## alpha-Al2O3, defect pair of a substitutional nitrogen impurity at the oxygen site and a substitutional fluorine impurity at the oxygen site, charge +1, spin 1/2, about C1 symmetry, nucleus: Al with 5 O at 1.82 to 2.03 Å and 1 N at 2.10 Å, 2.1 Å from the atom with the most spin
DD-PBE0 on HSE06 geometries results
remark: the isotropic part lacks core polarization
a_iso(²⁷Al): 7.99 MHz
²⁷Al anisotropic hyperfine constant b (A∥ = a + 2b): 4.51 MHz

## wurtzite AlN in P63mc, defect pair of a substitutional yttrium impurity at the aluminum site and a substitutional hafnium impurity at the aluminum site, charge 0, spin 1/2, about C1 symmetry, nucleus: Al with 4 N at 1.88 to 1.89 Å, 5.31 Å from the atom with the most spin
DD-PBE0 on HSE06 geometries results
remark: the isotropic part lacks core polarization
a_iso(²⁷Al): 21.8 MHz
²⁷Al anisotropic hyperfine constant b (A∥ = a + 2b): 0.98 MHz